Simulation summary

DFT (r2SCAN) gives IrPt4Zn5 (P4/mmm) an average volume of iridium atoms by Bader partitioning of 17.8 Å^3, an average volume of platinum atoms by Bader partitioning of 18.2 Å^3 and an average volume of zinc atoms by Bader partitioning of 10.0 Å^3.